Calculated properties

a metal-ferroelectric-metal stack of (001)-oriented Pca2_1 Hf0.5Zr0.5O2 and Ni(001) electrodes at zero bias (6 cation planes thick, ordered alloy, fcc Ni strained to fit the film, abrupt single-domain model, polarization relative to cubic fluorite, at the interface P points toward) was studied in r²SCAN+rVV10 (remark: not checked against measurements), where its distance from the film's outermost cations to the electrode's first plane equals 2.28 Å, its buckling of the electrode's first plane equals 0.48 Å, its Bader charge of the nearer half of the electrode equals -1.26 e/nm², its mean magnetic moment in the electrode's first plane equals 0.63 μB, its mean Bader charge of the film's outermost O equals -1.26 e and its greatest height of the film's O beyond its outermost cations equals 0.56 Å.
a short-circuited Mo(110)/ZrO2(001)/Mo(110) capacitor with a polar Pca2_1 film (8 cation planes thick, bcc Mo strained to fit the film, abrupt single-domain model, polarization counted from cubic fluorite, with 1/2 N added for each outermost cation at its top interface, polarized away from the top interface, at the interface that the polarization points away from) was studied in r²SCAN+rVV10 (remark: not checked against measurements), where its distance from the film's outermost cations to the electrode's first plane equals 2.91 Å, its buckling of the electrode's first plane equals 0.36 Å, its Bader charge of the nearer half of the electrode equals 7.23 e/nm², its mean Bader charge of the film's outermost N equals -1.42 e, its mean Bader charge of the film's outermost O equals -1.21 e and its greatest height of the film's N beyond its outermost cations equals 1.55 Å.
Within r²SCAN+rVV10, a tetragonal-phase (P4mm) BaTiO3 (001) capacitor with a SrO-ended SrRuO3(001) lower electrode and an Ir(001) upper electrode, shorted (17 cation planes thick, ending in TiO2, cubic perovskite SrRuO3 and fcc Ir strained to fit the film, abrupt single-domain model, polarized away from the top interface, at the interface that the polarization points toward) (remark: not checked against measurements) is found to have a distance from the film's outermost cations to the electrode's first plane of 1.88 Å, a buckling of the electrode's first plane of 0.12 Å, a Bader charge of the nearer half of the electrode of 0.47 e/nm², a mean Bader charge of the film's outermost O of -1.32 e and a greatest height of the film's O beyond its outermost cations of -0.09 Å.
Within r²SCAN+rVV10, a shorted capacitor of polar (Pca21) Hf0.5Zr0.5O2 (001) between O-ended RuO2(100) electrodes (8 cation planes thick, ordered alloy, rutile RuO2 strained to fit the film, abrupt single-domain model, polarization counted from cubic fluorite, with 1/2 N added for each outermost cation at its top interface, polarized away from the top interface, at the interface that the polarization points toward) (remark: not checked against measurements; the film reconstructed here) is found to have a distance from the film's outermost cations to the electrode's first plane of 1.49 Å, a buckling of the electrode's first plane of 0.53 Å, a Bader charge of the nearer half of the electrode of -2.29 e/nm², a mean Bader charge of the film's outermost O of -1.15 e and a greatest height of the film's O beyond its outermost cations of 1.27 Å.
Within r²SCAN+rVV10, a shorted capacitor of wurtzite Al0.67Sc0.33N (0001) between Pt(111) electrodes (8 cation planes thick, ordered alloy with zigzag chains of the rarer cation, fcc Pt strained to fit the film, abrupt single-domain model, with 1 N removed and 1 O added for each outermost cation at its top interface, polarized toward the top interface, at the interface that the polarization points away from) (remark: not checked against measurements) is found to have a distance from the film's outermost cations to the electrode's first plane of 2.54 Å, a buckling of the electrode's first plane of 0.41 Å, a Bader charge of the nearer half of the electrode of 0.33 e/nm², a mean Bader charge of the film's outermost N of -1.85 e and a greatest height of the film's N beyond its outermost cations of 0.46 Å.
a metal–insulator–metal stack (P42/nmc ZrO2 (100) film, TaN (111) electrodes with Ta termination, short-circuited) (8 cation planes thick, clamped to the polar phase's lattice, pseudocubic indices, fourfold axis in the plane along the polar phase's long axis, rock-salt TaN strained to fit the film, abrupt single-domain model, at the wider of its two interfaces) was studied in r²SCAN+rVV10 (remark: not checked against measurements; an electrode reconstructed), where its distance from the film's outermost cations to the electrode's first plane equals 2.70 Å, its buckling of the electrode's first plane equals 0.15 Å, its Bader charge of the nearer half of the electrode equals 4.46 e/nm², its mean Bader charge of the film's outermost O equals -1.36 e and its greatest height of the film's O beyond its outermost cations equals 1.54 Å.
ferroelectric t-BaTiO3(001) (P4mm) between (001)-oriented chromium plates with no voltage across them (16 cation planes thick, ending in TiO2 below and BaO above, bcc Cr strained to fit the film, abrupt single-domain model, polarized away from the top interface, reached by spontaneous reversal from the opposite polarity, at the interface that the polarization points away from) was studied in r²SCAN+rVV10 (remark: not checked against measurements), where its distance from the film's outermost cations to the electrode's first plane equals 2.56 Å, its buckling of the electrode's first plane equals 0.40 Å, its Bader charge of the nearer half of the electrode equals 2.02 e/nm², its mean Bader charge of the film's outermost O equals -1.25 e and its greatest height of the film's O beyond its outermost cations equals 0.61 Å.
Within r²SCAN+rVV10, a shorted capacitor of wurtzite Al0.86Sc0.14N (0001) between Ir(111) electrodes (8 cation planes thick, ordered alloy with zigzag chains of the rarer cation, fcc Ir strained to fit the film, abrupt single-domain model, at the interface that the polarization points toward) (remark: not checked against measurements) is found to have a distance from the film's outermost cations to the electrode's first plane of 2.40 Å, a buckling of the electrode's first plane of 0.20 Å, a Bader charge of the nearer half of the electrode of -5.93 e/nm², a mean Bader charge of the film's outermost N of -2.28 e and a greatest height of the film's N beyond its outermost cations of -0.26 Å.
ferroelectric orthorhombic (Pca2_1) Hf0.5Zr0.5O2(001) sandwiched between TiC(110) electrodes under short-circuit conditions (8 cation planes thick, ordered alloy, rock-salt TiC strained to fit the film, single domain, polarization counted from cubic fluorite, at the interface that the polarization points away from) was studied in r²SCAN+rVV10 (remark: not checked against measurements; an electrode reconstructed; an interface reacted; the film reconstructed here), where its distance from the film's outermost cations to the electrode's first plane equals 2.36 Å, its buckling of the electrode's first plane equals 0.64 Å, its Bader charge of the nearer half of the electrode equals 2.51 e/nm², its mean Bader charge of the film's outermost O equals -1.30 e and its greatest height of the film's O beyond its outermost cations equals 1.23 Å.
(001)-oriented polar orthorhombic Hf0.5Zr0.5O2 (space group Pca2_1) between short-circuited nitrogen-terminated TiN(111) electrodes (8 cation planes thick, ordered alloy, rock-salt TiN strained to fit the film, abrupt single-domain model, polarization counted from cubic fluorite, with 1/2 O added and 1/2 H added for each outermost cation at its top interface, polarized toward the top interface, at the interface that the polarization points away from) was studied in r²SCAN+rVV10 (remark: not checked against measurements; an electrode reconstructed), where its distance from the film's outermost cations to the electrode's first plane equals 3.60 Å, its buckling of the electrode's first plane equals 0.23 Å, its Bader charge of the nearer half of the electrode equals 2.21 e/nm², its mean Bader charge of the film's outermost O equals -1.29 e and its greatest height of the film's O beyond its outermost cations equals 1.31 Å.
Within r²SCAN+rVV10, ferroelectric t-KNbO3(001) (P4mm) between (001)-oriented iridium plates with no voltage across them (16 cation planes thick, ending in NbO2 below and KO above, fcc Ir strained to fit the film, abrupt single-domain model, polarized toward the top interface, at the interface that the polarization points toward) (remark: not checked against measurements) is found to have a distance from the film's outermost cations to the electrode's first plane of 2.64 Å, a buckling of the electrode's first plane of 0.25 Å, a Bader charge of the nearer half of the electrode of 0.49 e/nm², a mean Bader charge of the film's outermost O of -1.11 e and a greatest height of the film's O beyond its outermost cations of 0.25 Å.
Within r²SCAN+rVV10, a metal-ferroelectric-metal stack of (111)-oriented Pca2_1 Hf0.5Zr0.5O2 and Pt(111) electrodes at zero bias (6 cation planes thick, ordered alloy, fcc Pt strained to fit the film, abrupt single-domain model, polarization counted from cubic fluorite, with La in place of all the outermost cations and 1/2 O removed for each outermost cation at its top interface, polarized toward the top interface, at the interface that the polarization points away from) (remark: not checked against measurements; an electrode reconstructed) is found to have a distance from the film's outermost cations to the electrode's first plane of 3.02 Å, a buckling of the electrode's first plane of 0.18 Å, a Bader charge of the nearer half of the electrode of 0.58 e/nm², a mean Bader charge of the film's outermost O of -1.20 e and a greatest height of the film's O beyond its outermost cations of 1.10 Å.
a shorted capacitor of polar (Pca21) ZrO2 (001) between Ti-ended TiN(111) electrodes (8 cation planes thick, rock-salt TiN strained to fit the film, abrupt single-domain model, polarization counted from cubic fluorite, with 1/2 H added for each outermost cation at its top interface, polarized away from the top interface, at the interface that the polarization points away from) was studied in r²SCAN+rVV10 (remark: not checked against measurements), where its distance from the film's outermost cations to the electrode's first plane equals 2.78 Å, its buckling of the electrode's first plane equals 0.16 Å, its Bader charge of the nearer half of the electrode equals 7.87 e/nm², its mean Bader charge of the film's outermost H equals -0.75 e, its mean Bader charge of the film's outermost O equals -1.41 e and its greatest height of the film's H beyond its outermost cations equals 1.76 Å.
Within r²SCAN+rVV10, a short-circuited Ru(0001)/HfO2(111)/Ru(0001) capacitor with a polar Pca2_1 film (6 cation planes thick, hcp Ru strained to fit the film, abrupt single-domain model, polarization counted from cubic fluorite, with 1/2 O removed and 1/2 N added for each outermost cation at its top interface, polarized away from the top interface, at the interface that the polarization points toward) (remark: not checked against measurements) is found to have a distance from the film's outermost cations to the electrode's first plane of 2.79 Å, a buckling of the electrode's first plane of 0.17 Å, a Bader charge of the nearer half of the electrode of -0.84 e/nm², a mean Bader charge of the film's outermost O of -1.27 e and a greatest height of the film's O beyond its outermost cations of 0.78 Å.
Within r²SCAN+rVV10, the short-circuited TaN(111)/wz-Al0.86Sc0.14N(0001)/TaN(111) heterostructure with each electrode terminated by its Ta plane (rock-salt TaN strained to fit a film 8 cation layers thick, ordered alloy with the less common cation in zigzag chains, sharp interfaces, single domain, polarized toward the interface in question) (remark: not checked against measurements; an electrode reconstructed) is found to have a distance from the film's outermost cations to the electrode's first plane of 2.67 Å, a buckling of the electrode's first plane of 0.43 Å, a Bader charge of the nearer half of the electrode of -2.73 e/nm², a mean Bader charge of the film's outermost N of -2.33 e and a greatest height of the film's N beyond its outermost cations of -0.11 Å.
a shorted capacitor of wurtzite Al0.67Sc0.33N (0001) between Ti-ended TiN(111) electrodes (8 cation planes thick, ordered alloy with zigzag chains of the rarer cation, rock-salt TiN strained to fit the film, single domain, with Al in place of the metal of the electrode's first plane at its top interface, polarized away from the top interface, at the interface that the polarization points toward) was studied in r²SCAN+rVV10 (remark: not checked against measurements; the electrode is strained by up to 5.6%; an interface reacted), where its distance from the film's outermost cations to the electrode's first plane equals 2.58 Å, its buckling of the electrode's first plane equals 0.26 Å, its Bader charge of the nearer half of the electrode equals 0.14 e/nm², its mean Bader charge of the film's outermost N equals -2.23 e and its greatest height of the film's N beyond its outermost cations equals -0.51 Å.
a shorted capacitor of polar (Pca21) Hf0.5Zr0.5O2 (111) between Rh(111) electrodes (10 cation planes thick, ordered alloy, fcc Rh strained to fit the film, abrupt single-domain model, polarization counted from cubic fluorite, at the interface that the polarization points away from) was studied in r²SCAN+rVV10 (remark: not checked against measurements), where its distance from the film's outermost cations to the electrode's first plane equals 2.88 Å, its buckling of the electrode's first plane equals 0.12 Å, its Bader charge of the nearer half of the electrode equals 0.92 e/nm², its mean Bader charge of the film's outermost O equals -1.23 e and its greatest height of the film's O beyond its outermost cations equals 0.99 Å.
Within r²SCAN+rVV10, the short-circuited Ru/wz-Al0.67Sc0.33N/Ru heterostructure with all layers (0001)-oriented (8 cation planes thick, ordered alloy with zigzag chains of the rarer cation, hcp Ru strained to fit the film, abrupt single-domain model, with 1/3 N removed for each outermost cation at its top interface, polarized away from the top interface, at the interface that the polarization points away from) (remark: not checked against measurements) is found to have a distance from the film's outermost cations to the electrode's first plane of 2.32 Å, a buckling of the electrode's first plane of 0.41 Å, a Bader charge of the nearer half of the electrode of -2.92 e/nm², a mean Bader charge of the film's outermost N of -1.92 e and a greatest height of the film's N beyond its outermost cations of 0.70 Å.
Within r²SCAN+rVV10, a shorted capacitor of polar (Pca21) HfO2 (001) between Mo(110) electrodes (8 cation planes thick, bcc Mo strained to fit the film, abrupt single-domain model, polarization counted from cubic fluorite, with 1/2 O removed for each outermost cation at its top interface, polarized away from the top interface, at the interface that the polarization points away from) (remark: not checked against measurements) is found to have a distance from the film's outermost cations to the electrode's first plane of 2.69 Å, a buckling of the electrode's first plane of 0.19 Å, a Bader charge of the nearer half of the electrode of -0.09 e/nm², a mean Bader charge of the film's outermost O of -1.26 e and a greatest height of the film's O beyond its outermost cations of 1.32 Å.
Within r²SCAN+rVV10, a shorted capacitor of polar (Pca21) Hf0.5Zr0.5O2 (001) on Ti-ended TiN(111) and under Nb-ended NbN(111) (8 cation planes thick, ordered alloy, rock-salt TiN and rock-salt NbN strained to fit the film, abrupt single-domain model, polarization counted from cubic fluorite, polarized away from the top interface, at the interface that the polarization points toward) (remark: not checked against measurements; an electrode reconstructed; the film became distorted at an interface; the film reconstructed here) is found to have a distance from the film's outermost cations to the electrode's first plane of 2.63 Å, a buckling of the electrode's first plane of 0.19 Å, a Bader charge of the nearer half of the electrode of 5.81 e/nm², a mean Bader charge of the film's outermost O of -1.41 e and a greatest height of the film's O beyond its outermost cations of 1.55 Å.
Within r²SCAN+rVV10, ferroelectric t-PbZr0.5Ti0.5O3(001) (P4mm) between (001)-oriented palladium plates with no voltage across them (17 cation planes thick, ending in PbO, ordered alloy, fcc Pd strained to fit the film, single domain, at the interface that the polarization points toward) (remark: not checked against measurements; an interface reacted) is found to have a distance from the film's outermost cations to the electrode's first plane of 2.10 Å, a buckling of the electrode's first plane of 0.00 Å, a Bader charge of the nearer half of the electrode of -1.56 e/nm², a mean Bader charge of the film's outermost O of -1.17 e and a greatest height of the film's O beyond its outermost cations of -0.46 Å.
a shorted capacitor of polar (Pca21) ZrO2 (111) between Cr(111) electrodes (6 cation planes thick, bcc Cr strained to fit the film, abrupt single-domain model, polarization counted from cubic fluorite, at the interface that the polarization points toward) was studied in r²SCAN+rVV10 (remark: not checked against measurements; the electrode is strained by up to 6.5%; an electrode reconstructed), where its distance from the film's outermost cations to the electrode's first plane equals 2.40 Å, its buckling of the electrode's first plane equals 0.08 Å, its Bader charge of the nearer half of the electrode equals 0.38 e/nm², its mean Bader charge of the film's outermost O equals -1.34 e and its greatest height of the film's O beyond its outermost cations equals 1.08 Å.